Computed values

At the hybrid DFT (HSE06) level, a substitutional sodium impurity at the lithium site in cubic F6 Li1 W1 (space group Fm-3m) (1 in 4) (remark: doubtful: the average over energy may be far from the value at the Fermi level itself, and can even change the other way) shows a N(E) within ~0.4 eV of E_F of 0.378 states/eV per atom.